In the lab, unstrained Pd (Fm-3m) shows a band gap of 0 eV (a metal, no gap). r2SCAN predicts that Pd (space group No. 225) (+0.75% biaxial strain in the (111) plane) has a calculated bandgap of 0.00 eV.
MS-B86bl predicts that Zn3MgS3Te (space group No. 156) (+2.25% shear strain between [0001] and [1-100]) has a calculated bandgap of 0.68 eV.